First-principles data

crystal & space group & system & functional & result \\
\hline
RuWHfC & #187 & Re dopant on a W site (Re$_{W}$), 1 in 8 & OFR2 & D(E) averaged from about 0.4 eV below to about 0.4 eV above E$_F$ 0.544 states/eV per atom \\
Ni$_9$ScGe$_2$ & #123 & Sn dopant on a Ge site (Sn$_{Ge}$), 1 in 8 & r2SCAN+rVV10 & D(E) averaged from about 0.4 eV below to about 0.4 eV above E$_F$ 0.753 states/eV per atom \\
AuZr$_4$N$_3$ & #194 & - & r2SCAN-L & D(E) averaged from about 0.4 eV below to about 0.4 eV above E$_F$ 0.428 states/eV per atom \\
TaMo10 & C2/m & - & v2-sregTM & D(E) averaged from about 0.4 eV below to about 0.4 eV above E$_F$ 0.587 states/eV per atom \\
Cr$_3$CN & #63 & - & LDA & D(E) averaged from about 0.4 eV below to about 0.4 eV above E$_F$ 0.872 states/eV per atom \\
PtRh$_4$Mg$_5$ & #123 & - & PBEsol & D(E) averaged from about 0.4 eV below to about 0.4 eV above E$_F$ 0.616 states/eV per atom \\
CuAl2-type FeGe$_2$ & - & Au dopant on a Fe site (Au$_{Fe}$), 1 in 8 & PBEsol & D(E) averaged from about 0.4 eV below to about 0.4 eV above E$_F$ 0.566 states/eV per atom; spin polarisation near the Fermi level -26.24 %; total spin magnetic moment of the cell 6.702 Bohr magnetons; maximum atom-resolved spin moment 1.438 Bohr magnetons \\
SnSi$_3$CGe$_3$ & #25 & Al dopant on a Si site (Al$_{Si}$) (next to 2 C), 8.33% Al & LDA & D(E) averaged from about 0.4 eV below to about 0.4 eV above E$_F$ 0.155 states/eV per atom \\
NbMn4P2 & P42/mnm & - & PBEsol & D(E) averaged from about 0.4 eV below to about 0.4 eV above E$_F$ 0.956 states/eV per atom; shear modulus (VRH average) 131.3 GPa; VRH-averaged elastic modulus E 340.0 GPa; C$_{11}$ 415.3 GPa; C$_{12}$ 206.4 GPa; C$_{13}$ 190.6 GPa \\
Co$_4$Ir$_4$Nb$_3$Ti & #44 & - & HSE06 & D(E) averaged from about 0.4 eV below to about 0.4 eV above E$_F$ 0.503 states/eV per atom \\
MoW$_2$TaP$_4$ & #187 & - & HISS & D(E) averaged from about 0.4 eV below to about 0.4 eV above E$_F$ 0.300 states/eV per atom \\
HfZr4C5 & C2/m & W substituting for Zr (site 1 of 2), 1 in 12 & HSE06 & D(E) averaged from about 0.4 eV below to about 0.4 eV above E$_F$ 0.143 states/eV per atom \\